DFT results

Compound & Symmetry & Case & Theory & Remark & Result & measured \\
\hline
hcp Li & P63/mmc & (0001) surface, 10.0 Å film & PBEsol & - & surface energy per unit area 0.53 J m⁻² & - \\
NbS₂Cl₂ & C2/m, monoclinic & v_{Cl}⁰ center, relative to the pure elements, supercell of 30 atoms & PBE+D3(BJ) & - & ΔE_f 3.10 eV & - \\
(112̄0)-oriented CuPt-ordered InGaSb₂ surface & R3m, rhombohedral & t_film = 9.1 Å & r²SCAN & - & valence band maximum below the vacuum level 4.80 eV & - \\
Al₂CTe & R3m, rhombohedral & - & HSE06 & - & theoretical band gap E_g 0.46 eV & - \\
Ga3AsSb2 & P3m1 & N substituting for As, 1 in 4 & PET-OMat-S (machine-learned potential) & - & substitution energy E_sub 1.77 eV & - \\
SnSi₄C₅ & P3m1, trigonal & v_{Si}⁰ center (site 1 of 4), simulation box of 30 atoms & PBEsol & doubtful: the moment doesn't fit the electron count, so bands are partly filled on this k-mesh & total magnetic moment per cell 1.129 μB; maximum local spin moment 0.245 μB & - \\
VFeB₂ & Amm2, orthorhombic & Cu_{Fe} center, 1 of 7 replaced & PBE & - & a-axis lattice constant 2.942 angstrom; unit cell dimension b 3.028 angstrom; length of lattice vector c 7.786 angstrom; mean dopant-site bond length (CN = 7) 2.249 angstrom; relative change in volume per atom 0.617 % & - \\
CrSiTe3 & R-3 & sheet, 1 layer & rev-vdW-DF2 & - & reciprocal of the direction-averaged inverse hole effective mass 0.268 m_0; maximum local spin moment 3.022 μB & - \\
ferroelectric orthorhombic ZrO₂ & - & v_{Zr}⁰ center, simulation box of 24 atoms & r²SCAN & - & total magnetic moment per cell 4 μB; maximum local spin moment 0.880 μB & - \\
GaAl₆N₇ & R3m, rhombohedral & Hg_{Al} center (site 4 of 6), Hg doping level: 16.7% & rSCAN & - & total magnetic moment per cell 1 μB; maximum local spin moment 0.725 μB & - \\
InBP2 & - & (11-20) film, about 7 Å thick (on the ordered crystal's own axes), with Sb for the outermost P & HSE06 & - & conduction band minimum below the vacuum level 4.01 eV & - \\
(010)-oriented CoAgCu₃ surface & Imm2, orthorhombic & t_film = 3.6 Å & revPBE & - & work function Φ 4.28 eV & - \\
MnP-type NiSi & Pnma, orthorhombic & Al_{Si} center, 1 of 16 replaced & PBE & - & near-Fermi-level density of states (DOS, window half-width ≈ 0.4 eV) 0.287 states/eV per atom & - \\
(110)-oriented zinc-blende GaN surface & - & t_film = 11.3 Å & LDA & - & theoretical band gap E_g 1.58 eV & bulk GaN (zincblende, F-43m): band gap = 3.3 eV (0 K, direct) \\
RbNaTa₄O₁₂ & F4̄3m, cubic & - & MACE-MPA-0 (machine-learned potential) & - & E_f -2.64 eV/atom & - \\
(110)-oriented LiH surface & Fm3̄m, cubic & t_film = 11.4 Å & WC & doubtful: it includes the strain energy of another functional's geometry & surface energy per unit area 0.80 J m⁻² & - \\